triclinic C₁₀H₁₈Cl₄CoN₂O₂ [P1̄] | r²SCAN+rVV10 shifted to the HSE06 gap | n (λ = 589 nm, E at 15° to b): 1.57 | refractive index for 589 nm light polarised at an angle of 40° to the a-axis: 1.67 | principal refractive index at 589 nm (axis inclined 40° to c): 1.70
Zr3WN6 [Cmc21] | r²SCAN shifted to the HSE06 gap | refractive index na at 589 nm: 3.08 | refractive index along the b axis at 589 nm: 2.96 | refractive index at 589 nm for light polarized along c: 3.16
tetragonal Li₂Zr₂CoIrSn₂ [P4̄m2] | r²SCAN shifted to the HSE06 gap | real part of the refractive index at 589 nm with the electric field perpendicular to c: 5.56 | refractive index at 589 nm for light polarized along c: 5.59
tetragonal zinc indium telluride (ZnIn₂Te₄) [P4̄2m] | r²SCAN shifted to the HSE06 gap with spin–orbit coupling | real part of the refractive index at 589 nm with the electric field perpendicular to c: 3.38 | refractive index at 589 nm for light polarized along c: 3.56
C11H11NO5Zn [P-1] | r²SCAN+rVV10 shifted to the HSE06 gap | principal refractive index at 589 nm (axis inclined 33° to c): 1.63 | n (λ = 589 nm, E at 38° to b): 1.73 | refractive index for 589 nm light polarised at an angle of 31° to the a-axis: 1.79
triclinic C₁₅H₁₂BrNO₂S [P1̄] | r²SCAN+rVV10 shifted to the HSE06 gap | n (λ = 589 nm, E at 57° to b): 1.57 | refractive index for 589 nm light polarised at an angle of 30° to the a-axis: 2.00 | principal refractive index at 589 nm (axis inclined 32° to c): 2.50
monoclinic potassium thallium thulium fluoride (KTl₂TmF₆) [P2₁/c] | r²SCAN shifted to the HSE06 gap | refractive index along the b axis at 589 nm: 1.67 | principal refractive index at 589 nm (axis inclined 24° to c): 1.68 | refractive index for 589 nm light polarised at an angle of 10° to the a-axis: 1.69
Cu10Fe2Sb4S13 [I-42m] | r²SCAN shifted to the HSE06 gap | real part of the refractive index at 589 nm with the electric field perpendicular to c: 4.03 | refractive index at 589 nm for light polarized along c: 3.80